DFT results

AuAg2Ba (space group R3m) by r2SCAN meta-GGA => occupation n_5p per Ba atom 6.0, mean energy of the filled barium 5p states measured from the Fermi level -14.01 eV, occupation n_4d per Ag atom 9.9, mean energy of the filled silver 4d states measured from the Fermi level -4.68 eV, occupation n_5d per Au atom 9.8, mean energy of the filled gold 5d states measured from the Fermi level -4.27 eV